Simulation summary

| crystal | space group | system | method | remark | surface energy [J/m²] |
|---|---|---|---|---|---|
| SnBeLi₂Te₄(312) | I4̄ | - | r2SCAN+rVV10 | - | 0.49 |
| Tl2Sn2TeS4 | C2/c | (111) surface | r2SCAN+rVV10 | - | 0.37 |
| Ru₃Ti₃AsP₂(111) | Pnma | - | r2SCAN+rVV10 | - | 2.31 |
| WNiSe₂Cl₂(0001) | P3m1 | - | r2SCAN+rVV10 | - | 0.15 |
| MoN₂H₂(0001) | P6₃/mmc | - | r2SCAN+rVV10 | - | 0.25 |
| Al₄Ag₁₂Mg₁₃Ge₁₆(110) | I4̄3m | - | DFT-PBEsol | - | 0.68 |
| Ag₆Ge₄Si₆P₁₂S(110) | I4̄3m | - | DFT-r2SCAN | - | 0.86 |
| RuLaB₄(110) | Pbam | - | DFT-r2SCAN | - | 2.22 |
| CdHgMg₂S₄(001) | Pmm2 | - | DFT-r2SCAN | may be polar | 1.20 |
| NbOF(101̄5) | P6₃mc | - | r2SCAN+rVV10 | may be polar | 1.20 |
| PtKSi₂P(103) | I4mm | - | DFT-PBEsol | - | 0.68 |
| Pr₂BaSe₃(101̄1) | P3̄m1 | - | r2SCAN+rVV10 | - | 0.83 |
| rutile SnO2 | P42/mnm | (210) surface | r2SCAN+rVV10 | - | 1.84 |
| Pt₂PdTe₃(202̄1) | P6₃/mmc | - | r2SCAN+rVV10 | - | 0.66 |
| calcium manganate (CaMnO₃) | Pnma | (121) facet | DFT-r2SCAN | - | 1.33 |
| BeOsGe(100) | Fdd2 | - | DFT-r2SCAN | - | 2.16 |